Calculated properties

Crystal & Symmetry & System & Functional & Remark & Result \\
\hline
amorphous In-Ga-Zn-O (In:Ga:Zn = 1:1:4) & - & In atom (bonded to 6 O; 3.32 Å from the defect) at interstitial H (charge -1; as H on metal; nearest metals Ga at 1.5 Å, In at 2.3 Å, Zn at 2.5 Å, Zn at 2.5 Å and Zn at 3.1 Å) & r2SCAN meta-GGA & not checked against measurements; a learned potential made the glass; usually not the lowest form at this charge; includes a lasting rearrangement of the glass; without the cell's charged background, about 0.2 eV higher per unit of positive charge; with the core hole its sign may differ & In 1s BE shift (initial state only) vs. mean In BE of the defect-free film 0.16 eV; In 1s binding energy shift without final-state effects, relative to the same atom in the absence of the defect 0.28 eV \\
alpha-Al2O3 & R-3c & interstitial Al, charge 0, spin 1/2, about C3 symmetry, nucleus: O with 4 Al at 1.81 to 2.02 Å, 1.81 Å from the atom with the most spin, mean of 3 alike & HSE06 hybrid DFT & the state is in doubt; the sign means little, as η is near 1 & nuclear quadrupole coupling constant of ¹⁷O -1.63 MHz; quadrupolar asymmetry parameter ηQ 0.94 \\